## trigonal NiSnCl6 [P-31c], temperature: 300
Boltzmann equation in PET-OMat, on a structure that the potential relaxed and DFT didn't results
mean width of the phonons, as a share of their frequency, at 300 K by the Boltzmann equation in a learned potential: 2.36 %
share of the lattice thermal conductivity that is tunnelling between modes at 300 K by the Boltzmann equation in a learned potential: 2.96 %
share of the heat-carrying phonons' scattering that is by four-phonon collisions at 300 K by the Boltzmann equation in a learned potential: 6.6 %
free path beyond which half of the heat is carried at 300 K by the Boltzmann equation in a learned potential: 43.0 nm

## Dy4Te3S4 [C2/m]
r2SCAN+D4 results
volume: 27.4 Å³ per atom

## tetragonal In2GaAs3 [I-4m2], gap: own, wavelength: 193, period: 100, width: 30, height: 150
Meep, on r2SCAN+rVV10 results
wire-grid extinction ratio at 193 nm: 16.7 dB
wire-grid transmittance at 193 nm: 33 %

## double perovskite Ba2SmSbO6
r2SCAN+rVV10 results
bulk modulus: 145 GPa

## trigonal LiTa2Se4 [P-3m1], (0001) slab
r2SCAN+rVV10 results
work function: 5.47 eV

## monoclinic In2Te2Se [Cc], temperature: 300
GGA-PBEsol results
lattice thermal conductivity along c at 300 K by the Boltzmann equation in PBEsol: 1.44 W/(m K)

## orthorhombic PaVO5 [Pbcm]
r2SCAN+rVV10 results
shear modulus: 66 GPa
Young's modulus: 175 GPa

## trigonal Mg3SeS2 [P-3m1]
r2SCAN+rVV10 results
volume: 18.3 Å³ per atom